DFT results

Formula; Symmetry; System; Functional; Remark; Result
IrSi (iridium monosilicide); Pnma, no. 62; diffusion of interstitial Zn, axes b < a < c; optB86b-vdW on r2SCAN geometries; not checked against measurements; "migration barrier (along [010]) 0.37 eV; migration barrier (within the (100) plane) 0.85 eV; migration barrier (in all three dimensions) 1.20 eV; solution energy at the highest saddle (against bulk Zn) 2.42 eV"
diffusion of the interstitial B along the (112)[1-10] symmetric tilt grain boundary in C11b WSi2; -; -; r2SCAN; "not checked against measurements; a path might leave an antisite behind"; "migration barrier (along [1-10]) 2.73 eV; migration barrier (along [11-1]) 2.04 eV; migration barrier in the easiest direction minus the bulk's 0.31 eV; migration barrier in the easiest direction minus the bulk's, plus the segregation energy -1.54 eV"
zinc-blende silicon carbide; -; vacancy-mediated Se diffusion on the Si sublattice, path: the lowest for long-range travel, charge +1; HSE06; not checked against measurements; "migration barrier 6.75 eV; migration volume (positive if pressure raises the barrier) 10.6 Å³; slope of the migration barrier with tensile biaxial strain in the (001) plane (minimum over orientations) -304 meV/%; slope of the migration barrier with tensile biaxial strain in the (001) plane (maximum over orientations) -62 meV/%; slope of the migration barrier with tensile strain under uniaxial stress along [110] (minimum over orientations) -165 meV/%; slope of the migration barrier with tensile strain under uniaxial stress along [110] (maximum over orientations) 37 meV/%"
anatase titanium dioxide; -; diffusion of interstitial Ru, path: the lowest for long-range travel, charge +2; PBEsol; not checked against measurements; "migration barrier 1.54 eV; migration volume (positive if pressure raises the barrier) 0.2 Å³; slope of the migration barrier with tensile biaxial strain in the (001) plane -38 meV/%; slope of the migration barrier with tensile strain under uniaxial stress along [100] (minimum over orientations) -63 meV/%; slope of the migration barrier with tensile strain under uniaxial stress along [100] (maximum over orientations) 31 meV/%"
RuSi (ruthenium monosilicide); Pm3̄m, no. 221; vacancy-mediated Cd diffusion, on Si's site, paired with a vacancy of Si; r2SCAN; "not checked against measurements; activation energies built on it missed their lab check"; "migration barrier (in all three dimensions) 2.23 eV; top of the highest hop in which the guest moves (above the lowest guest-vacancy pair) 2.23 eV"
diffusion of the pair of substitutional Mo and a vacancy on Si sites in bulk MnP-type NiSi; -; -; RPBE; not checked against measurements; migration barrier 1.27 eV
RhAl (rhodium aluminide); Pm3̄m, no. 221; vacancy-mediated Na diffusion, on Rh's site, paired with a vacancy of Rh; RPBE on r2SCAN geometries; "not checked against measurements; an upper bound; activation energies built on it missed their lab check"; "migration barrier (in all three dimensions) 3.14 eV; top of the highest hop in which the guest moves (above the lowest guest-vacancy pair) 1.44 eV"
TiN; Fm-3m; Ir migration by the vacancy mechanism, on Ti's site, paired with a vacancy of Ti; r2SCAN; "not checked against measurements; activation energies built on it missed their lab check"; "migration barrier (in all three dimensions) 3.82 eV; top of the highest hop in which the guest moves (above the lowest guest-vacancy pair) 1.82 eV"
diffusion of the pair of substitutional Cl and a vacancy on Co sites along the coincidence interface of Si-terminated CoSi2(111) with Si-terminated 3C-SiC(111); -; matched at 9:13 surface cells, rotated by 13.9°, SiC strained by 1.5% and 1.5%; RPBE; "the same calculation in r2SCAN missed its lab check; an idealized interface; a path might leave an antisite behind; a lower path may exist"; "migration barrier (along [-101]) 2.59 eV; migration barrier (along [1-21]) 2.59 eV; migration barrier in the easiest direction minus the bulk's 0.23 eV; migration barrier in the easiest direction minus the bulk's, plus the segregation energy -2.05 eV"
VN (vanadium nitride); P6̄m2, no. 187; vacancy-mediated Sc diffusion, on V's site, paired with a vacancy of V; r2SCAN; "not checked against measurements; a structure wasn't relaxed in its final electronic state; activation energies built on it missed their lab check"; "migration barrier (within the (001) plane) 2.50 eV; upper bound on the migration barrier (in all three dimensions) 2.87 eV; top of the highest hop in which the guest moves (above the lowest guest-vacancy pair) 1.20 eV"
MoP; P-6m2; In migration by the vacancy mechanism, on P's site, paired with a vacancy of P; RPBE on r2SCAN geometries; "not checked against measurements; activation energies built on it missed their lab check"; "migration barrier (within the (001) plane) 1.85 eV; upper bound on the migration barrier (in all three dimensions) 4.08 eV; top of the highest hop in which the guest moves (above the lowest guest-vacancy pair) 1.85 eV"
HfB2; P6/mmm; Ca migration by the vacancy mechanism, on Hf's site, paired with a vacancy of Hf; RPBE on r2SCAN geometries; "not checked against measurements; activation energies built on it missed their lab check"; "migration barrier (within the (001) plane) 6.03 eV; upper bound on the migration barrier (in all three dimensions) 8.47 eV; top of the highest hop in which the guest moves (above the lowest guest-vacancy pair) 3.80 eV"